Simulation summary

crystal	space group	method	Debye temperature from elastic constants [K]	experiment
Sc2SbS	Pmmn	PBEsol	386.4	-
Ba2BiNbO6	C2/m	PBEsol	330.5	-
TaW2Ti4Cr2	C2/m	PBEsol	308.6	-
ordered Sr1.5Ca1.5Zn	Pmm2	PET-OMat-S (machine-learned potential)	198.5	-
PdGe2	Cmce	r2SCAN	263.5	-
FePt6Ni	P4/mmm	MACE-MPA-0 (machine-learned potential)	299.3	-
InSnSb	I4mm	r2SCAN	127.9	-
Np	P4/nmm	CHGNet 0.3.0 (machine-learned potential)	148.9	Np (Pnma): Debye temperature = 163 K (298 K, calorimetric)
RhPt5	Cmmm	r2SCAN	257.9	-
In4NP2As	Pm	GFN1-xTB (tight binding)	231.1	-
InB3AsSb3	Amm2	MACE-MPA-0 (machine-learned potential)	266.6	-
Fe2Al3	I4/mmm	PBEsol	642.3	-
K2Li2HfSe4	C2/m	HISS	248.8	-
LiAgGa2Se4	I-4	HISS	238.9	-
PtPd2Al	P4/mmm	r2SCAN	325.6	-
CrFeIr2	Pmmm	PBEsol	462.2	-
ZnPbTe2	P4/mmm	SG4	183.6	-
Ir2PtCu	P4/mmm	PBEsol	350.4	-
CdZnSnO4	Pmma	PBEsol	392.3	-
Mg2LaTaO6	R3	PBEsol	455.5	-
Lu2SnSe	R-3m	HSE06	217.4	-
α-CW2	P-3m1	HSE06	468.5	CW2 (phase not stated): Debye temperature = 330 K
Rh8AgAu	P2/m	r2SCAN	391.0	-
Cu3Au-type MnPt3	-	BLYP	246.3	-